{"formula": "tricarbonyl(1,3-cyclohexadiene)ruthenium adsorbed on amorphous SiO2 with 2.1 OSiMe3 and 2.1 OH per nm²", "case": "coverage 0.69 per nm², intact", "xc": "r2SCAN+rVV10", "remark": "one small patch, and a learned potential made the glass; the surface is metastable, as it has a lower form", "shortest nonbonded distance from adsorbate H to surface O [Å]": 2.43, "largest change in Ru-C bond length on adsorption [Å]": -0.010}
{"formula": "SiMe3(NEt2) adsorbed on bare α-MoO3(010)", "case": "coverage 0.77 per nm², intact", "xc": "r2SCAN+rVV10", "remark": "the gap nearly closes, so it's sensitive to the cell and method; at best metastable, as a reacted form is lower in r2SCAN+rVV10", "shortest nonbonded distance from adsorbate H to surface O [Å]": 2.39, "largest change in Si-N bond length on adsorption [Å]": 0.051, "largest change in Si-C bond length on adsorption [Å]": -0.018}
{"formula": "YCp3 adsorbed on hydroxylated α-Al2O3(0001), with 15.3 bridging OH per nm²", "case": "coverage 0.73 per nm², intact", "xc": "r2SCAN+rVV10", "shortest nonbonded distance from adsorbate H to surface O [Å]": 2.27, "largest change in Y-C bond length on adsorption [Å]": 0.059, "largest change in C-C bond length on adsorption [Å]": 0.014}
{"formula": "dicobalt hexacarbonyl tert-butylacetylene adsorbed on 4H-SiC(0001), with one OH on each top Si atom", "case": "coverage 0.56 per nm², intact", "xc": "r2SCAN+rVV10", "remark": "an idealized termination", "shortest nonbonded distance from adsorbate H to surface O [Å]": 2.08, "largest change in Co-Co bond length on adsorption [Å]": 0.011}